Calculated properties

PtTi2Se6 [C2/m, monoclinic], at 4.5 GPa by HSE06+D3(BJ) => calculated band gap 0.00 eV
CdNa4As2 [R-3m, rhombohedral], +1.2% biaxial strain in the (0001) plane by GW (G₀W₀@r2SCAN) => calculated band gap 1.42 eV